DFT results

Formula & Space group & System & Theory & Remark & Result \\
\hline
ScZrW$_4$ & F$\bar{4}$3m & -2.25% (111) biaxial strain & hybrid DFT (HSE06) & without LO-TO splitting & highest zone-center phonon 270 cm-1 \\
HfPdCuIn & F-43m & +4.5% biaxial strain in the (110) plane, other dimensions held & HSE03 & - & density of states within about 0.2 eV of the Fermi level 0.350 states/eV per atom; mean Fermi velocity 5.742 10⁵ m/s; energy relative to the unstrained cell 59.90 meV/atom; mean in-plane stress, positive in tension 11.12 GPa \\
Ta$_5$W$_3$N$_8$ & C2/m & - & DFT (r2SCAN) & - & mean distance from W to its 6 nearest neighbours 2.209 Å; mean distance from Ta to its 6 nearest neighbours 2.214 Å \\
PdS$_2$Cl$_6$ & P$\bar{1}$ & at 1 GPa & HSE06+D3 & - & theoretical smallest direct gap 3.011 eV \\